First-principles data

Ge, monovacancy next to a S substitutional (V(Ge)–S(Ge)), at the measured lattice, charge +1, spin 1/2, about Cs symmetry, nucleus: Ge with 4 Ge at 2.44 to 2.48 Å, 2.48 Å from the atom with the most spin, mean of 2 alike by hybrid DFT (HSE06) (remark: probably depends on the cell's size; sensitive to the k-mesh; rough, as it's sensitive to the k-mesh; the isotropic part lacks core polarization) => ⁷³Ge Fermi contact hyperfine interaction -6.37 MHz, b(⁷³Ge) (hyperfine tensor with A∥ = a + 2b) -2.48 MHz